Computed values

When orthorhombic SnHfF₈ [Cmmm] is calculated with DFT-r2SCAN, the modulus of elasticity in shear is 43 GPa and the Young's modulus E is 103 GPa. We ran DFT-r2SCAN on rhombohedral WInN₃ [R3̄m] and found that its modulus of elasticity in shear is 30 GPa and its Young's modulus E is 82 GPa. We ran DFT-r2SCAN on β-MoMgO₄ and found that its modulus of elasticity in shear is 34 GPa and its Young's modulus E is 92 GPa. We ran DFT-r2SCAN on tetragonal Tl₂Pd₆H [P4/mmm] and found that its modulus of elasticity in shear is 41 GPa and its Young's modulus E is 112 GPa. We ran DFT-r2SCAN on cubic Co₈Mn₄Ge₃P [Pm3̄m] and found that its modulus of elasticity in shear is 106 GPa and its Young's modulus E is 274 GPa. We ran DFT-r2SCAN on hexagonal IrThRb₂O₆ [P6₃mc] and found that its modulus of elasticity in shear is 28 GPa and its Young's modulus E is 74 GPa. When Ca2FeCu2ZnAs4 [P3m1] is calculated with DFT-r2SCAN, the modulus of elasticity in shear is 33 GPa and the Young's modulus E is 85 GPa. We ran DFT-r2SCAN on FeCo2Zn [Fm-3m] and found that its modulus of elasticity in shear is 70 GPa and its Young's modulus E is 185 GPa. When monoclinic Mn₃Cd₂O₈ [C2/m] is calculated with DFT-r2SCAN, the modulus of elasticity in shear is 57 GPa and the Young's modulus E is 153 GPa. We ran r2SCAN+U on orthorhombic Mn₈Ca₅Sr₃O₂₄ [Pmc2₁] and found that its modulus of elasticity in shear is 115 GPa and its Young's modulus E is 287 GPa. We ran DFT-r2SCAN on orthorhombic Cr₆Ti₅MgGe₆ [Amm2] and found that its modulus of elasticity in shear is 76 GPa and its Young's modulus E is 185 GPa. We ran r2SCAN+U on FePO4 [I41/amd] and found that its modulus of elasticity in shear is 81 GPa and its Young's modulus E is 211 GPa.